Simulation summary

Q: What does SevenNet-0 (machine-learned potential) give for Ca₄Mg₂As₂BiSb [Cm, monoclinic]?
A: The volume is 28.7 Å³/atom.

Q: What does PET-OMat-S (machine-learned potential) give for Pt₃Ni₄Ge₄ [P3m1, trigonal]?
A: The formation energy is -0.28 eV/atom.